Calculated properties

Hf3Pt (Pm-3n); PET-OMat-S (machine-learned potential); lowest optical phonon at the zone centre (negative if imaginary): 68.56 cm⁻¹
V6TeSe (P3); r2SCAN; volume: 14 Å³ per atom
RhPtCu2Al2 (Fmm2); PBEsol; energy of formation: -0.2 eV per atom
Ti2Ir6B (Fm-3m); HSE06; calculated band gap: 0.0 eV
Ba2CoB2O6 (R-3m), +3.6% (0001) biaxial strain; r2SCAN+SOC; largest spin moment on one atom: 2.685 μB; largest orbital moment on one atom, in size: 0.430 μB
Mo2Ir3Zn (P4/mmm); r2SCAN; density of states within about 0.2 eV of the Fermi level: 0.505 states/eV per atom
ZrRuFePb (F-43m); PBEsol; elastic constant C44: 88.32 GPa; Poisson's ratio (Hill average): 0.301; longitudinal speed of sound in a polycrystal: 5.078 km/s; transverse speed of sound in a polycrystal: 2.711 km/s; elastic Debye temperature: 356.5 K
V6Ru7 (R-3m), +1.5% [0001] uniaxial strain, lateral dimensions fixed; PET-OMat-S (machine-learned potential); energy relative to the unstrained cell: 3.238 meV/atom; uniaxial stress, positive in tension: 5.055 GPa
SrPtCuGa2 (P4/nmm); PET-MAD-S 1.6 (machine-learned potential); volume: 19 Å³ per atom
Mn13CoIr2 (P4/mmm); HSE03 (remark: doubtful: it relaxed to a cell whose proportions differ from the given one's by over 8%); density of states within about 0.4 eV of the Fermi level: 0.462 states/eV per atom; spin polarisation near the Fermi level: -43.82 %; largest spin moment on one atom: 4.296 μB
LaMnSbO6 (P312), -1% (0001) biaxial strain; r2SCAN+rVV10; volume: 13 Å³ per atom
BaSr2MgSb2O (I4mm); HSE06 (remark: doubtful); hole mass (harmonic mean over directions): 0.387 m_e
Sc4CSeS2 (P-1); r2SCAN; longest distance from C to its first shell of neighbours: 2.400 Å
Ca2Sn4Se3S3 (P2/m); HISS; mean electron mass: 0.22 electron masses
Sc2Pd9Ga (P4/mmm); PBEsol; lowest optical phonon at the zone centre (negative if imaginary): 76.06 cm⁻¹
MnCuCo4Sn2 (P4/mmm); HSE06 (remark: doubtful: the cell isn't fully relaxed); density of states within about 0.4 eV of the Fermi level: 0.309 states/eV per atom; spin polarisation near the Fermi level: -25.05 %; largest spin moment on one atom: 4.059 μB